DFT results

Formula, Space group, Case, Functional, Remark, Result, observed
Ti3N2, "R-3c, #167", -, r2SCAN, -, elongation of the equilibrium shape 1.11; flatness of the equilibrium shape 1; mean surface energy of the equilibrium shape 2.31 J/m²; formation energy of a 5 nm particle -1.417 eV per atom; sphericity of the equilibrium shape 0.94, -
FeIr, "P-6m2, #187", -, r2SCAN, -, net moment 0.0 μB per atom, -
Zr2CdN, "P6_3/mmc, #194", -, r2SCAN, -, surface energy of the lowest termination of the easiest face 0.91 J/m²; work function of the lowest termination of the easiest face 4.31 eV, -
Ti2SnN, "P6_3/mmc, #194", -, r2SCAN, -, volume 14 Å³ per atom, -
Rb2SeS, "P31m, #157", -, r²SCAN+rVV10, -, volume 36 Å³ per atom, -
In18TiMo2O36, "P1, #1", -, r2SCAN, the magnetic order is undecided, net moment 0.0 μB per atom, -
Ba3IrO5, "P4/mmm, #123", -, r2SCAN, -, density 7.55 g/cm³; energy above competing phases 25 meV/atom; cohesive energy 5.32 eV/atom; states at Fermi level 0.29 per eV per atom, -
Mg3Ir4Sn, "I4/mmm, #139", -, r2SCAN, -, energy of formation -0.4 eV per atom, -
Li2CdSnS4, Pmn21, (010) surface, r²SCAN+rVV10, -, semilocal electron affinity 3.87 eV; semilocal ionisation energy 6.32 eV, -
AgZn2GaSe4, "I-42m, #121", -, derived from a search for surface states (r²SCAN+rVV10), may differ on a face or cut of like energy, share of the crystal's semilocal gap that the face keeps 100 %, -
Ti2GeN, "P6_3/mmc, #194", -, r2SCAN, -, net moment 0.0 μB per atom, -
PbMg7Zn16S24, Pm, -, r²SCANh, -, calculated band gap with spin-orbit coupling 2.92 eV; density 3.62 g/cm³; energy above competing phases 36 meV/atom, -
In2SnS, "I-42d, #122", -, r²SCAN+rVV10, -, net moment 0.0 μB per atom, -
CsYF4, "Cmcm, #63", -, r2SCAN, -, depth of the self-trapped hole's level 5.17 eV; hole self-trapping energy 2.086 eV, -
Ta2V3Mn, R-3m, -, r2SCAN, -, shear modulus 100 GPa; Young's modulus 261 GPa, -
In10Sn6S21, P1, -, r2SCAN, -, density 4.91 g/cm³; energy above competing phases 21 meV/atom; cohesive energy 3.51 eV/atom, "In10Sn6S21 (phase not stated): density = 5.12 g/cm³ (single crystal, experimental density)"